With DFT (LDA), we obtain for Sr3GeN3 (R-3) a computed energy band gap of 0.30 eV.
With DFT (r2SCAN), we obtain for InNTi2 (P63/mmc, hexagonal) an intrinsic resistivity at 300 K of 34.0 μΩ·cm.
Calculations on Cd5PbSTe5 (R3, rhombohedral) with PET-OMAD-S (machine-learned potential) yield an average volume per atom of 33.7 A^3/atom.
Calculations on ordered Co2Hf0.5Ti0.5Si2 (Cmmm, orthorhombic) with DFT (r2SCAN) yield an average volume per atom of 12.8 A^3/atom.
With DFT (r2SCAN), we obtain for CdS (P3121, trigonal) (remark: doubtful: this method may have relaxed the cell to another structure than the given one) a computed energy band gap of 1.49 eV. Experimentally, CdS (hexagonal (greenockite)) has a band gap of 2.42 eV (direct).
Calculations on Ag3C6LiNa2 (R32, rhombohedral) with r2SCAN+D3(BJ)-ATM+SOC yield a formation enthalpy of 0.37 eV/atom.
Calculations on ordered MgS0.5Se0.5 (P-4m2, tetragonal) (under biaxial strain of +1.5% in the (100) plane) with TASK yield a computed energy band gap of 4.86 eV.
With DFT (LDA), we obtain for YSc2InN4 (Pmmm) (remark: doubtful: it includes the strain energy of another functional's geometry) a formation enthalpy of -1.59 eV/atom.
With DFT (r2SCAN), we obtain for ordered Cs1.5Rb0.5S (P-4m2, tetragonal) (at 1.5 gigapascals) a low-frequency dielectric constant of 6.1.
Calculations on CMgMoNi2 (P4/mmm, tetragonal) with DFT (LDA) yield an average volume per atom of 11.8 A^3/atom.
With r2SCAN+D4, we obtain for Na4BaSb2 (R-3m) a formation enthalpy of -0.76 eV/atom.
Calculations on Ti3Ir2NiAl3 (P-62m) with r2SCAN+rVV10 yield a formation enthalpy of -0.87 eV/atom.